Within SOGGA, Cd4SrO5 in I4/m (remark: doubtful: the gap is so narrow that the bands may be inverted) is found to have a directional harmonic mean hole mass ⟨1/mh*⟩⁻¹ of 1.222 m_0. Within DFT-r2SCAN, Cd2Sn2P3Sb in C2, #5 ((010) in-plane biaxial strain of +1.5%) is found to have a maximum first-shell bond length around cadmium of 2.807 Å and an out-of-plane strain ε⊥ for the (010) orientation of -1.698 %. Cd4HgZnS6 in P3m1 was studied in Stillinger-Weber (force field), where its Hill shear modulus equals 37.61 GPa, its aggregate Young's modulus Y (VRH) equals 95.41 GPa, its elastic modulus C11 equals 122.5 GPa, its elastic modulus C12 equals 43.28 GPa, its elastic modulus C13 equals 39.93 GPa and its elastic modulus C33 equals 126.5 GPa. Within HSE06+D3(BJ), Hf2ZrS2Se2Te2 in C2/m is found to have a formation energy of -1.46 eV/atom.